First-principles data

A (110) slab of zinc-blende indium(III) antimonide in F-43m, #216 (6.9 Å thick layer) was studied in LAK (remark: doubtful: it includes the strain energy of another functional's geometry), where its E_surf equals 0.45 J/m².
Within r²SCAN+rVV10, GeBi2Se2Te2 in R3m, #160 (remark: doubtful: the gap is so narrow that the bands may be inverted) is found to have a direction-averaged hole mass m_h (harmonic mean) of 0.150 m_0.
An atomically thin sheet of germanium carbide (GeC) in P63/mmc, #194 (number of layers: 4) was studied in rev-vdW-DF2, where its electron affinity (EA) equals 4.49 eV.
Al2B2P3N in P-6m2, #187 was studied in DFT (LDA), where its atomic volume equals 17.5 Å3/atom.
The (11-20) surface of SnSiGe2 in P3m1 (8.2 Å film, hydrogen-capped) was studied in DFT (r2SCAN), where its calculated smallest direct gap equals 1.673 eV.
Within PET-MAD-S 1.6 (machine-learned potential), a lead atom occupying an antimony lattice site (next to 8 Cu and 4 Ni) in Cu3Ni3Sb2 in P-4m2, #115 (substitution level 1/8) is found to have a substitution energy of 0.78 eV.
Within DFT (PBE), Al4CuRh in I422, #97 is found to have a density of states within about 0.4 eV of the Fermi energy of 0.421 states/eV per atom.
Within DFT (PBE), In4Mg2SbAs in Cc, #9 (remark: doubtful) is found to have a density of states within about 0.4 eV of the Fermi energy of 0.307 states/eV per atom.
ScAlBr6 in R-3 was studied in PW91, where its direction-averaged hole mass m_h (harmonic mean) equals 0.600 m_0.
Within DFT (r2SCAN), the neutral scandium vacancy in Ga2ZrScGe2 in Amm2, #38 (36-atom cell, chemical potentials of the pure elements) is found to have an energy of formation of 2.77 eV.
Within optB88-vdW, neutral lithium in an interstitial position in AlSc3N4 in Pm-3m, #221 (32-atom cell, chemical potentials of the pure elements) (remark: doubtful: it includes the strain energy of another functional's geometry) is found to have an energy of formation of 2.56 eV.
The neutral aluminum self-interstitial in fluorite-type CuAl2 (supercell of 24 atoms) was studied in DFT (PBEsol), where its density of states within about 0.4 eV of the Fermi energy equals 0.268 states/eV per atom.